{"compound": "monoclinic Sr₂YTaO₆", "space_group": "No. 14", "system": "(100) face", "method": "r2SCAN", "remark": "on (100), next to O and Y", "activation barrier E_a for dissociative adsorption of H₂(g) calculated with the r2SCAN functional [eV]": 0.31, "r2SCAN activation energy for dissociation of adsorbed H₂ [eV]": 0.46, "H₂ dissociation TS energy (r2SCAN) [eV]": 0.31, "dissociative chemisorption energy of H₂ with fragments on neighbouring sites at the r²SCAN level [eV]": -0.66}
{"compound": "Ni5Zn3GaAs", "space_group": "P4mm", "system": "(001) surface", "method": "r2SCAN", "remark": "on the ZnGa side of (001), next to Ga and Zn", "activation barrier E_a for dissociative adsorption of H₂(g) calculated with the r2SCAN functional [eV]": 0.84, "dissociative chemisorption energy of H₂ with fragments on neighbouring sites at the r²SCAN level [eV]": 0.29, "H₂ dissociation TS energy (r2SCAN) [eV]": 0.84}
{"compound": "tetragonal Ni₂PtAl₂Ge", "space_group": "No. 123", "system": "(110) face", "method": "r2SCAN", "remark": "on (110), nearest to Pt", "activation barrier E_a for dissociative adsorption of H₂(g) calculated with the r2SCAN functional [eV]": 0.52, "H₂ dissociation TS energy (r2SCAN) [eV]": 0.52}
{"compound": "rhombohedral Ir₅Pt₂", "space_group": "No. 166", "system": "(0001) face", "method": "r2SCAN", "remark": "on (0001), nearest to Pt", "activation barrier E_a for dissociative adsorption of H₂(g) calculated with the r2SCAN functional [eV]": 0.01}
{"compound": "monoclinic La₂NiHfO₆", "space_group": "No. 14", "system": "(010) face", "method": "r2SCAN", "remark": "on (010), next to Hf, La and O", "activation barrier E_a for dissociative adsorption of H₂(g) calculated with the r2SCAN functional [eV]": 0.15}
{"compound": "tetragonal Pd₃As", "space_group": "No. 86", "system": "(100) face", "method": "r2SCAN", "remark": "on (100), with the saddle 0.22 eV below the gas", "activation barrier E_a for dissociative adsorption of H₂(g) calculated with the r2SCAN functional [eV]": 0}
{"compound": "HfSiAs", "space_group": "P4/nmm", "system": "(001) surface", "method": "r2SCAN", "remark": "on (001), next to As", "activation barrier E_a for dissociative adsorption of H₂(g) calculated with the r2SCAN functional [eV]": 0.99, "H₂ dissociation TS energy (r2SCAN) [eV]": 0.99, "dissociative chemisorption energy of H₂ with fragments on neighbouring sites at the r²SCAN level [eV]": -0.46}
{"compound": "orthorhombic Na₃Ca₂TaO₆", "space_group": "No. 70", "system": "(103) face", "method": "r2SCAN", "remark": "on (103), nearest to O", "activation barrier E_a for dissociative adsorption of H₂(g) calculated with the r2SCAN functional [eV]": 0.05, "r2SCAN activation energy for dissociation of adsorbed H₂ [eV]": 0.13, "H₂ dissociation TS energy (r2SCAN) [eV]": 0.05}
{"compound": "hexagonal Hf₄In₃AlC₂", "space_group": "No. 187", "system": "(0001) face", "method": "r2SCAN", "remark": "on the second side of (0001), next to In", "activation barrier E_a for dissociative adsorption of H₂(g) calculated with the r2SCAN functional [eV]": 1.31, "H₂ dissociation TS energy (r2SCAN) [eV]": 1.31, "dissociative chemisorption energy of H₂ with fragments on neighbouring sites at the r²SCAN level [eV]": 0.54}
{"compound": "tetragonal BaTiN₂", "space_group": "No. 129", "system": "(001) face", "method": "r2SCAN", "remark": "on (001)", "activation barrier E_a for dissociative adsorption of H₂(g) calculated with the r2SCAN functional [eV]": 0}
{"compound": "ThNiBN", "space_group": "P4/nmm", "system": "(001) surface", "method": "r2SCAN", "remark": "on (001), next to N and Th", "activation barrier E_a for dissociative adsorption of H₂(g) calculated with the r2SCAN functional [eV]": 0.59, "H₂ dissociation TS energy (r2SCAN) [eV]": 0.59, "dissociative chemisorption energy of H₂ with fragments on neighbouring sites at the r²SCAN level [eV]": 0.52}
{"compound": "hexagonal Ni₃GeBi", "space_group": "No. 187", "system": "(0001) face", "method": "r2SCAN", "remark": "on the Ni side of (0001), with the saddle 0.02 eV below the gas", "activation barrier E_a for dissociative adsorption of H₂(g) calculated with the r2SCAN functional [eV]": 0}